Calculated properties

WSe$_2$, nanosheet, two layers, turned 180°, Se over a hollow; r²SCAN+rVV10; theoretical minimum vertical band gap: 1.725 eV
InTe, nanosheet, two layers, turned 180°, Te over a hollow; LDA; theoretical minimum vertical band gap: 0.898 eV
SnS$_2$, nanosheet, two layers, parallel, S over S; HSE06+D3(BJ); theoretical minimum vertical band gap: 2.620 eV
BiScSe$_2$Te, nanosheet, two layers, turned 180°, Te over Sc; HSE; theoretical minimum vertical band gap: 0.706 eV
Sc$_2$SeTe$_2$, nanosheet, two layers, turned 180°, Te over Se; HSE03; theoretical minimum vertical band gap: 1.671 eV
InSe, nanosheet; HSEsol; theoretical minimum vertical band gap: 2.440 eV
PtSSe, sheet; PBE+D3(BJ); theoretical minimum vertical band gap: 1.640 eV
SnSe$_2$, nanosheet, two layers, parallel, Se over a deeper Se; PBE+D3(BJ); theoretical minimum vertical band gap: 0.946 eV
WS2, sheet, two layers, turned 180°, S over S; PBE+D3(BJ); theoretical minimum vertical band gap: 1.930 eV
Y$_2$Te$_2$Se, nanosheet; HSE; theoretical minimum vertical band gap: 2.154 eV
MoSTe, sheet; HSE06@PBE; theoretical minimum vertical band gap: 1.980 eV
GeSb$_2$S$_4$, nanosheet; HSE; theoretical minimum vertical band gap: 0.663 eV
Sb2Te3, sheet, two layers, turned 180°, Te over Sb; r²SCAN; theoretical minimum vertical band gap: 0.583 eV
InS, nanosheet, two layers, turned 180°, S over a hollow; r²SCAN+D3(BJ); theoretical minimum vertical band gap: 1.761 eV
PbSe, sheet, two layers, parallel, Pb over Se; HSE; theoretical minimum vertical band gap: 1.028 eV
BiSbSe$_2$Te, nanosheet, two layers, parallel, Se over Bi; HSE; theoretical minimum vertical band gap: 1.209 eV
MoTe$_2$, nanosheet, two layers, turned 180°, Te over Mo; rev-vdW-DF2; theoretical minimum vertical band gap: 1.082 eV
Bi$_2$Te$_3$, nanosheet; HSEsol; theoretical minimum vertical band gap: 1.780 eV
SiSSe, nanosheet, two layers, parallel, Se over S; HSE06@PBE; theoretical minimum vertical band gap: 1.866 eV
GaInTe$_2$, nanosheet, two layers, turned 180°, Te over a hollow; PBE+D3(BJ); theoretical minimum vertical band gap: 0.868 eV
WSSe, nanosheet; HSE; theoretical minimum vertical band gap: 2.326 eV
Tl$_2$O, nanosheet, two layers, parallel, Tl over O; r²SCAN; theoretical minimum vertical band gap: 1.103 eV
GaSe, sheet, two layers, turned 180°, Se over Se; PBEsol+D3(BJ); theoretical minimum vertical band gap: 1.596 eV
Ge$_2$Sb$_2$S$_5$, nanosheet, two layers, parallel, S over a deeper S; rev-vdW-DF2; theoretical minimum vertical band gap: 0.468 eV
PbCl2, sheet, two layers, turned 180°, Cl over Cl; LDA; theoretical minimum vertical band gap: 3.130 eV
GaInSeTe, nanosheet, two layers, parallel, Se over a hollow; HSE06@PBE; theoretical minimum vertical band gap: 0.766 eV
Bi$_2$S$_3$, nanosheet; PBE+D3; theoretical minimum vertical band gap: 1.485 eV
GeBi2Te4, sheet, two layers, parallel, Te over Bi; rev-vdW-DF2; theoretical minimum vertical band gap: 0.746 eV
AlInCdS$_4$, nanosheet; r²SCAN+rVV10; theoretical minimum vertical band gap: 1.553 eV
SnSSe, nanosheet, two layers, parallel, S over S; HSE03; theoretical minimum vertical band gap: 1.716 eV
GaInS$_2$, nanosheet, two layers, parallel, S over S; HSE06@PBE; theoretical minimum vertical band gap: 2.429 eV
PbBi2Te4, sheet, two layers, parallel, Te over Bi; rev-vdW-DF2; theoretical minimum vertical band gap: 0.750 eV